First-principles data

When Al$_2$Hf$_2$O$_7$ (C2/m, #12) is calculated with DFT (PBEsol), the minimum optical phonon frequency ω$_{min}$ at the Γ point (imaginary modes negative) is -107.9 cm⁻¹, the direction-averaged optical dielectric constant is 3.920 and the isotropically averaged refractive index n(λ → ∞) is 1.980. We ran r2SCAN+rVV10 on MoSe$_3$TeZr (P3m1, #156) and found that its ΔE$_f$ is -0.84 eV/atom.